DFT results

According to scalar-relativistic ωB97M-V, a two-atom system of uncharged Si and Pt in free space (collision: head-on, energy: CM frame, electronic state: lowest found) (remark: not checked against measurements) has a r_min(E = 1000 eV) of 0.574 angstrom and a r_min(E = 3000 eV) of 0.402 angstrom. At the r2SCAN-D4//ωB97X-D3(BJ) level, the gas-phase dissociative ionization e⁻ + BCl3(NHMe2) → BCl2(NHMe2) + Cl⁺ + 2 e⁻ (remark: not checked against measurements) shows a reaction threshold energy from thermochemistry at 0 K of 17.81 eV.